First-principles data

formula & system & theory & remark & net Ir growth per cycle (300 °C) [atoms/nm²] \\
\hline
thermal ALD of Ir on Ir(111) from Ir(EtCp)(CO)2, then CH3CH(CH3)OH & doses: 10 Pa for 2 s then 100 Pa for 10 s, with 5 s purges & a mean-field microkinetic model on rev-vdW-DF2 (worse than guessing on published processes) & this model missed its lab check; the precursor already loosens a ligand as it lands; the model has no sink for the precursor's carbon, so any that stays limits growth; by-products leave only because the model's crowding weakens their binding; self-limited growth, with solid C favoured; growth that counts as self-limited may still rise with the dose & 3.6 \\